Simulation summary

- tetragonal BaTiO₃(001) thin film (space group P4mm) with aluminum (001) top and bottom electrodes shorted together, 16 cation planes thick, ending in TiO2 below and BaO above, fcc Al strained to fit the film, started as one domain, polarized toward the top interface, polarity named as it started, planes counted from the interface that the polarization points away from: r2SCAN+rVV10 (remark: not checked against measurements; the film split into two opposed domains, so its polarization and field are only means; an electrode reconstructed) plane-resolved DOS at E = EF in cation plane no. 13 0.67 per eV per cation, plane-resolved DOS at E = EF in cation plane no. 14 0.0079 per eV per cation, plane-resolved DOS at E = EF in cation plane no. 15 0.63 per eV per cation, plane-resolved DOS at E = EF in cation plane no. 16 0.018 per eV per cation
- tetragonal KNbO₃(001) thin film (space group P4mm) with vanadium (001) top and bottom electrodes shorted together, 17 cation planes thick, ending in KO, bcc V strained to fit the film, started as one domain, polarity named as it started, planes counted from the interface that the polarization points away from: r2SCAN+rVV10 (remark: not checked against measurements; the electrode is strained by up to 5.8%; the film split into two opposed domains, so its polarization and field are only means) plane-resolved DOS at E = EF in cation plane no. 13 0.0088 per eV per cation, plane-resolved DOS at E = EF in cation plane no. 14 0.55 per eV per cation, plane-resolved DOS at E = EF in cation plane no. 15 0.0067 per eV per cation, plane-resolved DOS at E = EF in cation plane no. 16 0.55 per eV per cation, plane-resolved DOS at E = EF in cation plane no. 17 0.029 per eV per cation